Simulation summary

Crystal, Case, Theory, Remark, Result
single O atom inserted into amorphous Ni60Nb40, "in one cell, at the highest saddle of the easiest endless path, with nearby atoms Nb 1.96, Ni 1.97, Nb 2.01, Ni 2.09, Nb 2.19 Å away, without zero-point energy", PBEsol on rescaled r²SCAN geometries, not checked against measurements; for H in metallic glasses such barriers are mostly above the measured ones; a learned potential made the glass, overall activation barrier per atom for permeation from triplet O2 in the gas phase -1.72 eV; diffusion activation energy 1.87 eV
V_Mo in the near-interface region of amorphous HfO2 on a MoS2 monolayer, "depth 3.0 Å in the MoS2 monolayer from interface 1, 6 S neighbours", HSE06+D3(BJ), one site in one model; the carrier is trapped on other atoms nearby, "total spin moment in charge state +1 1 μ_B; shortest S···S separation across the vacancy, charge state +1 2.87 Å; Hirshfeld spin moment of the Mo atom carrying the most spin, charge state +1 0.36 μ_B"
bare AlN(10-10) surface with no adsorbates, "band of the antisymmetric Al-N stretch of N bonded to three Al and Si (mixed with the Si-C stretch of CH3 bonded to Al and Si; the lower in wavenumber of 2 such; one mode per cell) at the reacting site after the step SiMe3(NMe2) → SiMe3* + NMe2*, simulation cell of 0.9 nm²", DFT-PBEsol, the product may have lower forms, mean bond distance of the stretching bonds 1.950 Å
Si(110) covered with hydrogen except at the reacting site, "band of the torsion of SiH bonded to Ge (mixed with the bend of H bonded to two Si; one mode per cell) at the reacting site after the step SiH3* → SiH* + H2(g) (at two bonded surface atoms (Ge-SiH3 and Ge-H)), simulation cell of 1.3 nm²", r²SCAN+rVV10, not checked against measurements; the product may have lower forms, infrared band strength per cell for out-of-plane polarisation 1.7 km/mol